DFT results

GaF3 in R-3c, (01-12) surface, ending in half a plane of F over F and Ga by r²SCAN => outward displacement of the outermost F atoms relative to the slab centre 0.00 angstrom